Calculated properties

Within scalar-relativistic CCSD(T), a free pair of neutral manganese and iron atoms (lowest state found, referenced to the free atoms) (remark: not checked against measurements; less sure, as one determinant describes the pair poorly) is found to have an interaction energy at a separation of 1.3 Å of 11.01 eV, an interaction energy at a separation of 1.4 Å of 7.190 eV, an interaction energy at a separation of 1.5 Å of 5.142 eV and an interaction energy at a separation of 1.6 Å of 4.064 eV.
Within scalar-relativistic r²SCAN, a free pair of neutral sulfur and gallium atoms (lowest state found, referenced to the free atoms) (remark: not checked against measurements) is found to have an interaction energy at a separation of 1.1 Å of 45.18 eV, an interaction energy at a separation of 1.2 Å of 28.31 eV, an interaction energy at a separation of 1.3 Å of 16.78 eV, an interaction energy at a separation of 1.4 Å of 8.949 eV, an interaction energy at a separation of 1.5 Å of 3.736 eV and an interaction energy at a separation of 1.6 Å of 0.368 eV.
Within scalar-relativistic PBE0, a free pair of neutral barium and tantalum atoms (lowest state found, referenced to the free atoms) (remark: not checked against measurements; lacks spin-orbit coupling, which matters here) is found to have an interaction energy at a separation of 1.2 Å of 133.8 eV, an interaction energy at a separation of 1.3 Å of 89.27 eV, an interaction energy at a separation of 1.4 Å of 58.98 eV, an interaction energy at a separation of 1.5 Å of 39.00 eV, an interaction energy at a separation of 1.6 Å of 25.38 eV and an interaction energy at a separation of 1.8 Å of 10.17 eV.
Within scalar-relativistic Hartree-Fock, a free pair of neutral helium and sodium atoms (lowest state found, referenced to the free atoms) (remark: not checked against measurements) is found to have an interaction energy at a separation of 2 Å of 0.367 eV, an interaction energy at a separation of 2.2 Å of 0.268 eV, an interaction energy at a separation of 2.4 Å of 0.205 eV, an interaction energy at a separation of 2.6 Å of 0.158 eV, an interaction energy at a separation of 2.8 Å of 0.122 eV and an interaction energy at a separation of 3 Å of 0.092 eV.
Within scalar-relativistic MP2, an isolated pair of neutral Xe and Pb atoms (lowest electronic state found, relative to the separate atoms) (remark: not checked against measurements; lacks spin-orbit coupling, which matters here) is found to have an interaction energy at a separation of 2 Å of 10.18 eV, an interaction energy at a separation of 2.2 Å of 5.034 eV, an interaction energy at a separation of 2.4 Å of 2.378 eV, an interaction energy at a separation of 2.6 Å of 1.024 eV, an interaction energy at a separation of 2.8 Å of 0.355 eV and an interaction energy at a separation of 3 Å of 0.045 eV.
Within scalar-relativistic LDA, an isolated pair of neutral Ba and Tl atoms (lowest electronic state found, relative to the separate atoms) (remark: not checked against measurements) is found to have an interaction energy at a separation of 0.4 Å of 9396.3 eV, an interaction energy at a separation of 0.45 Å of 6601.2 eV, an interaction energy at a separation of 0.5 Å of 4794.6 eV, an interaction energy at a separation of 0.6 Å of 2661.3 eV, an interaction energy at a separation of 0.7 Å of 1543.3 eV and an interaction energy at a separation of 0.8 Å of 942.3 eV.
a free pair of neutral copper and yttrium atoms (lowest state found, referenced to the free atoms) was studied in scalar-relativistic r²SCAN (remark: not checked against measurements), where its interaction energy at a separation of 0.25 Å equals 11437.7 eV, its interaction energy at a separation of 0.3 Å equals 7390.1 eV, its interaction energy at a separation of 0.35 Å equals 4932.5 eV, its interaction energy at a separation of 0.4 Å equals 3442.3 eV, its interaction energy at a separation of 0.45 Å equals 2456.3 eV and its interaction energy at a separation of 0.5 Å equals 1791.6 eV.
a free pair of neutral beryllium and magnesium atoms (lowest state found, referenced to the free atoms) was studied in scalar-relativistic MP2 (remark: not checked against measurements), where its interaction energy at a separation of 0.25 Å equals 783.3 eV, its interaction energy at a separation of 0.3 Å equals 560.5 eV, its interaction energy at a separation of 0.35 Å equals 415.8 eV, its interaction energy at a separation of 0.4 Å equals 309.3 eV, its interaction energy at a separation of 0.45 Å equals 231.2 eV and its interaction energy at a separation of 0.5 Å equals 174.1 eV.
a free pair of neutral aluminum and zirconium atoms (lowest state found, referenced to the free atoms) was studied in scalar-relativistic PBE0 (remark: not checked against measurements), where its interaction energy at a separation of 0.5 Å equals 1051.5 eV, its interaction energy at a separation of 0.6 Å equals 586.6 eV, its interaction energy at a separation of 0.7 Å equals 353.4 eV, its interaction energy at a separation of 0.8 Å equals 229.4 eV, its interaction energy at a separation of 0.9 Å equals 155.5 eV and its interaction energy at a separation of 1 Å equals 105.7 eV.
an isolated pair of neutral Cu and Ir atoms (lowest electronic state found, relative to the separate atoms) was studied in scalar-relativistic r²SCAN (remark: not checked against measurements), where its interaction energy at a separation of 0.8 Å equals 434.3 eV and its interaction energy at a separation of 0.9 Å equals 256.8 eV.
Within scalar-relativistic CCSD(T), an isolated pair of neutral Cl and Cu atoms (lowest electronic state found, relative to the separate atoms) (remark: not checked against measurements) is found to have an interaction energy at a separation of 0.5 Å of 948.0 eV, an interaction energy at a separation of 0.6 Å of 521.7 eV, an interaction energy at a separation of 0.7 Å of 284.4 eV, an interaction energy at a separation of 0.8 Å of 162.0 eV, an interaction energy at a separation of 0.9 Å of 96.77 eV and an interaction energy at a separation of 1 Å of 59.74 eV.
Within scalar-relativistic ωB97M-V, a free pair of neutral gallium and barium atoms (lowest state found, referenced to the free atoms) (remark: not checked against measurements) is found to have an interaction energy at a separation of 0.7 Å of 812.3 eV, an interaction energy at a separation of 0.8 Å of 489.9 eV, an interaction energy at a separation of 0.9 Å of 300.4 eV, an interaction energy at a separation of 1 Å of 191.3 eV, an interaction energy at a separation of 1.1 Å of 126.6 eV and an interaction energy at a separation of 1.2 Å of 85.97 eV.
Within scalar-relativistic PBE0, a free pair of neutral iridium and mercury atoms (lowest state found, referenced to the free atoms) (remark: not checked against measurements; lacks spin-orbit coupling, which matters here) is found to have an interaction energy at a separation of 1.2 Å of 143.2 eV, an interaction energy at a separation of 1.3 Å of 93.27 eV, an interaction energy at a separation of 1.4 Å of 60.89 eV, an interaction energy at a separation of 1.5 Å of 39.79 eV, an interaction energy at a separation of 1.6 Å of 25.87 eV and an interaction energy at a separation of 1.8 Å of 10.57 eV.
Within scalar-relativistic ωB97M-V, a free pair of neutral indium and lutetium atoms (lowest state found, referenced to the free atoms) (remark: not checked against measurements) is found to have an interaction energy at a separation of 1.5 Å of 34.12 eV, an interaction energy at a separation of 1.6 Å of 23.32 eV, an interaction energy at a separation of 1.8 Å of 10.79 eV, an interaction energy at a separation of 2 Å of 4.623 eV, an interaction energy at a separation of 2.2 Å of 1.451 eV and an interaction energy at a separation of 2.4 Å of -0.166 eV.
Within scalar-relativistic r²SCAN, an isolated pair of neutral Co and Cs atoms (lowest electronic state found, relative to the separate atoms) (remark: not checked against measurements; r2SCAN's free Co atom has a configuration that isn't the lowest in CCSD(T)) is found to have an interaction energy at a separation of 1.6 Å of 8.768 eV, an interaction energy at a separation of 1.8 Å of 3.065 eV, an interaction energy at a separation of 2 Å of 0.588 eV, an interaction energy at a separation of 2.2 Å of -0.318 eV and an interaction energy at a separation of 2.4 Å of -0.836 eV.
Within scalar-relativistic ωB97M-V, an isolated pair of neutral Ne and K atoms (lowest electronic state found, relative to the separate atoms) (remark: not checked against measurements) is found to have an interaction energy at a separation of 0.9 Å of 70.00 eV, an interaction energy at a separation of 1 Å of 48.99 eV, an interaction energy at a separation of 1.1 Å of 35.28 eV, an interaction energy at a separation of 1.2 Å of 25.34 eV, an interaction energy at a separation of 1.3 Å of 17.84 eV and an interaction energy at a separation of 1.4 Å of 12.32 eV.
Within scalar-relativistic PBE0, an isolated pair of neutral Rb and Os atoms (lowest electronic state found, relative to the separate atoms) (remark: not checked against measurements) is found to have an interaction energy at a separation of 0.35 Å of 9539.2 eV, an interaction energy at a separation of 0.4 Å of 6558.0 eV, an interaction energy at a separation of 0.45 Å of 4621.0 eV, an interaction energy at a separation of 0.5 Å of 3283.5 eV, an interaction energy at a separation of 0.6 Å of 1728.6 eV and an interaction energy at a separation of 0.7 Å of 987.2 eV.
Within scalar-relativistic r²SCAN, a free pair of neutral aluminum and tungsten atoms (lowest state found, referenced to the free atoms) (remark: not checked against measurements; lacks spin-orbit coupling, which matters here) is found to have an interaction energy at a separation of 1.5 Å of 13.16 eV, an interaction energy at a separation of 1.6 Å of 8.510 eV, an interaction energy at a separation of 1.8 Å of 2.886 eV, an interaction energy at a separation of 2 Å of 0.083 eV, an interaction energy at a separation of 2.2 Å of -1.151 eV and an interaction energy at a separation of 2.4 Å of -1.780 eV.
Within scalar-relativistic r²SCAN, a free pair of neutral titanium and copper atoms (lowest state found, referenced to the free atoms) (remark: not checked against measurements) is found to have an interaction energy at a separation of 0.2 Å of 11652.0 eV, an interaction energy at a separation of 0.25 Å of 7077.9 eV, an interaction energy at a separation of 0.3 Å of 4549.7 eV, an interaction energy at a separation of 0.35 Å of 3088.4 eV, an interaction energy at a separation of 0.4 Å of 2195.1 eV and an interaction energy at a separation of 0.45 Å of 1585.1 eV.
a free pair of neutral nitrogen and zirconium atoms (lowest state found, referenced to the free atoms) was studied in scalar-relativistic r²SCAN (remark: not checked against measurements), where its interaction energy at a separation of 0.15 Å equals 9283.0 eV, its interaction energy at a separation of 0.2 Å equals 5435.1 eV, its interaction energy at a separation of 0.25 Å equals 3497.4 eV, its interaction energy at a separation of 0.3 Å equals 2312.8 eV, its interaction energy at a separation of 0.35 Å equals 1576.6 eV and its interaction energy at a separation of 0.4 Å equals 1108.7 eV.
Within scalar-relativistic CCSD(T), a free pair of neutral chromium and niobium atoms (lowest state found, referenced to the free atoms) (remark: not checked against measurements) is found to have an interaction energy at a separation of 0.35 Å of 4470.1 eV, an interaction energy at a separation of 0.4 Å of 3101.7 eV, an interaction energy at a separation of 0.45 Å of 2228.1 eV, an interaction energy at a separation of 0.5 Å of 1633.1 eV, an interaction energy at a separation of 0.6 Å of 921.8 eV and an interaction energy at a separation of 0.7 Å of 526.5 eV.
an isolated pair of neutral Ga and Nb atoms (lowest electronic state found, relative to the separate atoms) was studied in scalar-relativistic LDA (remark: not checked against measurements), where its interaction energy at a separation of 2.2 Å equals -2.175 eV and its interaction energy at a separation of 2.4 Å equals -2.716 eV.
a free pair of neutral gallium and ruthenium atoms (lowest state found, referenced to the free atoms) was studied in scalar-relativistic r²SCAN (remark: not checked against measurements), where its interaction energy at a separation of 0.3 Å equals 8594.3 eV, its interaction energy at a separation of 0.35 Å equals 5767.0 eV, its interaction energy at a separation of 0.4 Å equals 3993.6 eV, its interaction energy at a separation of 0.45 Å equals 2874.4 eV, its interaction energy at a separation of 0.5 Å equals 2097.8 eV and its interaction energy at a separation of 0.6 Å equals 1094.6 eV.
a free pair of neutral germanium and lead atoms (lowest state found, referenced to the free atoms) was studied in scalar-relativistic r²SCAN (remark: not checked against measurements), where its interaction energy at a separation of 0.35 Å equals 9061.8 eV, its interaction energy at a separation of 0.4 Å equals 6253.1 eV, its interaction energy at a separation of 0.45 Å equals 4425.1 eV, its interaction energy at a separation of 0.5 Å equals 3159.3 eV, its interaction energy at a separation of 0.6 Å equals 1675.7 eV and its interaction energy at a separation of 0.7 Å equals 959.4 eV.
Within scalar-relativistic r²SCAN, an isolated pair of neutral Na and Cd atoms (lowest electronic state found, relative to the separate atoms) (remark: not checked against measurements) is found to have an interaction energy at a separation of 1.1 Å of 61.84 eV, an interaction energy at a separation of 1.2 Å of 40.05 eV, an interaction energy at a separation of 1.3 Å of 26.42 eV, an interaction energy at a separation of 1.4 Å of 17.84 eV, an interaction energy at a separation of 1.5 Å of 12.34 eV and an interaction energy at a separation of 1.6 Å of 8.665 eV.
an isolated pair of neutral Ne and Xe atoms (lowest electronic state found, relative to the separate atoms) was studied in scalar-relativistic Hartree-Fock (remark: the same calculation in r2SCAN missed its lab check on noble gases' repulsion below 80 eV), where its interaction energy at a separation of 3 Å equals 0.137 eV and its interaction energy at a separation of 3.25 Å equals 0.058 eV.
a free pair of neutral niobium and hafnium atoms (lowest state found, referenced to the free atoms) was studied in scalar-relativistic CCSD(T) (remark: not checked against measurements; lacks spin-orbit coupling, which matters here; less sure, as one determinant describes the pair poorly), where its interaction energy at a separation of 1.8 Å equals 0.073 eV.
Within scalar-relativistic Hartree-Fock, an isolated pair of neutral Xe and Cs atoms (lowest electronic state found, relative to the separate atoms) (remark: not checked against measurements) is found to have an interaction energy at a separation of 0.8 Å of 844.9 eV, an interaction energy at a separation of 0.9 Å of 554.5 eV, an interaction energy at a separation of 1 Å of 372.0 eV, an interaction energy at a separation of 1.1 Å of 258.6 eV, an interaction energy at a separation of 1.2 Å of 185.2 eV and an interaction energy at a separation of 1.3 Å of 135.3 eV.
Within scalar-relativistic LDA, a free pair of neutral aluminum and nickel atoms (lowest state found, referenced to the free atoms) (remark: not checked against measurements) is found to have an interaction energy at a separation of 0.5 Å of 712.8 eV, an interaction energy at a separation of 0.6 Å of 408.4 eV, an interaction energy at a separation of 0.7 Å of 244.9 eV, an interaction energy at a separation of 0.8 Å of 144.4 eV, an interaction energy at a separation of 0.9 Å of 84.05 eV and an interaction energy at a separation of 1 Å of 49.11 eV.
Within scalar-relativistic MP2, an isolated pair of neutral Mg and Rb atoms (lowest electronic state found, relative to the separate atoms) (remark: not checked against measurements) is found to have an interaction energy at a separation of 1.3 Å of 34.80 eV, an interaction energy at a separation of 1.4 Å of 25.07 eV, an interaction energy at a separation of 1.5 Å of 18.25 eV, an interaction energy at a separation of 1.6 Å of 13.52 eV, an interaction energy at a separation of 1.8 Å of 7.902 eV and an interaction energy at a separation of 2 Å of 5.022 eV.
a free pair of neutral boron and xenon atoms (lowest state found, referenced to the free atoms) was studied in scalar-relativistic Hartree-Fock (remark: not checked against measurements), where its interaction energy at a separation of 2.8 Å equals 0.390 eV and its interaction energy at a separation of 3 Å equals 0.234 eV.
Within scalar-relativistic ωB97M-V, a free pair of neutral rubidium and cadmium atoms (lowest state found, referenced to the free atoms) (remark: not checked against measurements) is found to have an interaction energy at a separation of 0.3 Å of 10575.7 eV, an interaction energy at a separation of 0.35 Å of 7202.0 eV, an interaction energy at a separation of 0.4 Å of 5094.2 eV, an interaction energy at a separation of 0.45 Å of 3585.6 eV, an interaction energy at a separation of 0.5 Å of 2597.5 eV and an interaction energy at a separation of 0.6 Å of 1479.4 eV.